First-principles data

MgZr2N3(131) slab (C2/m); DFT-r2SCAN; work function φ 2.3 eV
Mn4N3(100) slab (I4/mmm); DFT-r2SCAN; work function φ 3.5 eV
Tm3Mg11(141) slab (Immm); DFT-r2SCAN; work function φ 3.7 eV
Sc2GaAl5(111) slab (P4/mmm); DFT-r2SCAN; work function φ 4.0 eV
LiAg3(111) slab (Pm-3m); DFT-r2SCAN; work function φ 4.0 eV
MgPt2Be2(310) slab (P4/mbm); DFT-r2SCAN; work function φ 4.4 eV
Hf6Al7 (R-3m), (11-20) surface; DFT-r2SCAN; work function φ 4.3 eV
A15 Mo3Ir(100) slab; DFT-PBEsol; work function φ 4.6 eV